We ran RPBE on the Hf impurity at the Mo(110)/bcc-Ta(110) coincidence-site-lattice interface (A = 0.63 nm² per solute, coincidence lattice of 9:8 surface meshes, azimuthal rotation 19.5°, Ta strained by 1.1% and 1.1%) (remark: not checked against measurements; an idealized interface, with no sites tried inside the Ta; an atom of the conductor has entered the other material) and found that its min E_seg vs. substitutional solute in bulk Mo (E_seg < 0: segregation favored) is 0.15 eV.
When an ordered monolayer of the phosphonic acid C8H19O3P (R-PO(OH)2 → RPO3H* + ½ H2, R = octyl) on bare θ-TaN(0001), ending in Ta is calculated with r2SCAN+rVV10 on rev-vdW-DF2 geometries (remark: this kind of calculation missed its lab check; at one density or more, a head's P has sunk onto the metal, so it's no plain phosphonate; at one density or more, a packing that reacted further is lower, so the layer may not last; at one density or more, a proton has passed between the heads, so the equation gives their average form), the most favourable monolayer density in terms of energy per molecule (of 3.36, 3.84 and 4.48) is 3.84 molecules/nm².
When the Nb_Al defect in α-AlF3 (space group R-3c) is calculated with r2SCAN (remark: the spin is unsure), the unpaired electron number in the q = +2 state is 0.0, the unpaired electron number in the q = +1 state is 1, the unpaired electron number in the q = 0 state is 2, the unpaired electron number in the q = -1 state is 3, the on-site magnetic moment of Nb in the +1 charge state, integrated over the PAW sphere is 0.82 μB and the on-site magnetic moment of Nb in the 0 charge state, integrated over the PAW sphere is 1.61 μB.
When an adlayer of NiCp on Al-terminated Ni2Al3(10-11) (lateral cell area: 1.93 nm²) is calculated with rev-vdW-DF2, the WF at 3.6 per nm² is 3.79 eV, the q_Bader per adsorbate (average, 3.6 nm⁻²) is -1.64 e, the WF at 4.7 per nm² is 4.11 eV and the q_Bader per adsorbate (average, 4.7 nm⁻²) is -1.55 e.
We ran r2SCAN on Ti diffusion via vacancies in vanadium aluminum carbide V2AlC (space group P63/mmc) (on the Al sublattice, in a pair with one Al vacancy) and found that its local magnetic moment on Ti in the most stable configuration is 0 μB, its defect relaxation volume in the ground state is 1.1 Å³, its minimum Ti-V distance in the ground state is 2.73 Å and its minimum Ti-Al distance in the ground state is 2.87 Å.
When the reaction Ge-O + HBr → Ge-Br + H-O of one molecule with one Ge-O bond in amorphous GeO2 (at one 1.75 Å bond picked as typical, with the attacked Ge bonded to 4 O, and the leaving O to 2 Ge at an angle of 135° to the bond, at the transition state) is calculated with r2SCAN+rVV10 (remark: a learned potential made the glass; other bonds change too; the highest of 2 saddles; the attacked bond doesn't fully break), the net charge on the attacked Ge by Bader partitioning is 2.39 e, the q_Bader(leaving O) is -1.28 e, the AIM charge on the bromine atom from the reactant molecule is -0.44 e and the net Bader charge on the transferring H is 0.66 e.
When the reaction Si-O + CH3OH → Si-OCH3 + H-O of one molecule with one Si-O bond in phosphosilicate glass with one P to eight Si (modelled as Si32P4O74) (at one 1.62 Å bond picked as typical, with the attacked Si bonded to 4 O, and the leaving O to 2 Si at an angle of 131° to the bond) is calculated with r2SCAN on r2SCAN+rVV10 geometries (remark: not checked against measurements; the glass is a bond-switching model), the initial-state energy (molecule next to the bond) referenced to the free gas and the bare glass is 0.05 eV.
We ran r2SCAN on HSE06 geometries on the V_O-Si_Y associate in bixbyite Y2O3 (charge +2, spin 1/2, on the Y site with 6 O at a mean 2.28 Å, about C1 symmetry, nucleus: Y with 5 O at 2.19 to 2.41 Å, 4.08 Å from the atom with the most spin) and found that its spin density integrated over the atom's Voronoi cell is 0.225 electrons.
When S on O's site next to interstitial Li in beta-Ga2O3 (space group C2/m) (charge +1, on the O site with 3 Ga at 1.84 to 1.94 Å) is calculated with r2SCAN, the atoms-in-molecules (AIM) charge of one oxygen atom 3.5 Å from the defect's center is -1.29 e, the atoms-in-molecules (AIM) charge of one gallium atom 3.8 Å from the defect's center is 1.90 e, the atoms-in-molecules (AIM) charge of one gallium atom 3.9 Å from the defect's center is 1.89 e, the atoms-in-molecules (AIM) charge of one oxygen atom 4.0 Å from the defect's center is -1.30 e and the atoms-in-molecules (AIM) charge of one oxygen atom 4.9 Å from the defect's center is -1.30 e.
When the V_N-C_B associate in h-BN (space group P63/mmc) (0 charge state, lattice parameters fixed at experimental values) is calculated with r2SCAN (remark: such values missed their lab check, which had only other elements), the mean initial-state B 1s binding energy shift of 2 atoms at 3.9 Å from the defect centre, relative to the pristine crystal is 0.37 eV.
When the first-order saddle point of the gas-phase silylation reaction Al(N(CH3)2)3 + Si2H6 -> Al(N(CH3)2)2(SiH3) + SiH3N(CH3)2 (singlet pathway) is calculated with ωB97X-D3(BJ), the modulus of the imaginary frequency ω‡ is 154 cm⁻¹, the aluminum–silicon interatomic distance for the additional bond joining the reactants is 2.74 Å, the MBO of the extra Al–Si bond between the two reactants is 0.23 and the Hirshfeld partial charge summed over the first reactant's atoms is 0.09 e.
We ran r2SCAN+rVV10 on polar orthorhombic (Pca21) ZrO2 with C on 3.12% of the anion sites and compensating vacancies on 3.12% of the O sites (Zr32C2O60 periodic cell, no epitaxial constraint, relaxed lattice) (remark: not checked against measurements) and found that its bulk modulus K (VRH) is 214 GPa and its VRH shear modulus is 97 GPa.
When Hf diffusion via vacancies in molybdenum silicide Mo3Si (space group Pm-3n) (on the Mo sublattice, in a pair with one Mo vacancy) is calculated with r2SCAN (remark: not checked against measurements; activation energies built on it missed their lab check), the migration barrier in all three dimensions is 3.71 eV and the highest saddle-point energy for solute jumps, relative to the most stable solute–vacancy pair is 3.71 eV.
We ran RPBE on rescaled rev-vdW-DF2 geometries on a single Ir_Al defect 5.3 Å beneath the Al-terminated Al3Ta(110) surface (remark: the same calculation in rev-vdW-DF2 missed its lab check on pure metals) and found that its substitution energy of Ir for Al relative to bulk Ir and bulk Al is -0.22 eV.
When an O atom (neighbours Ga at 1.86 Å (which has 4 O), Ga at 1.94 Å (5 O), Zn at 2.05 Å (5 O), In at 2.36 Å (6 O); 2.26 Å from the defect) at an O vacancy (charge +2; the missing O was bonded to 1 In, 2 Ga and 1 Zn; nearest metals In at 2.3 Å, Ga at 2.3 Å, Ga at 2.4 Å, Zn at 2.9 Å and Ga at 3.0 Å) in amorphous phase of In-Ga-Zn-O with 3:2:1 cation stoichiometry (broadened by 1 eV, energy scale aligned to the experimental peak of ZnO) is calculated with r2SCAN with half a core hole (remark: such values missed their lab check; a learned potential made the glass), the O K-edge absorption onset at a cross section of 0.25 Mb is 532.27 eV, the O K-edge absorption centroid position in the 528–548 eV window is 539.18 eV, the E_peak (O K-edge XAS, peak 1 of 3) is 535.0 eV, the O K-edge absorption peak energy (2nd of 3 peaks) is 537.4 eV and the O K-edge photoabsorption peak location (no. 3 of 3) is 539.7 eV.
When the N_Ge-Ga_Ge associate in Ge (most stable geometry for each charge state) is calculated with DD-r2SCAN, the lowest diagonal component of the elastic dipole tensor in its principal axes, for charge state -1 and a Fermi level at the valence band edge (positive if it swells the crystal) is -11.8 eV, the second-largest principal value of the elastic dipole tensor Pij at q = -1 with the Fermi level at the valence band edge (positive sign for expansion) is -9.1 eV and the highest principal component of the elastic dipole tensor, P_max (charge state -1, Fermi level at the valence band maximum, positive for expansion of the host) is -9.1 eV.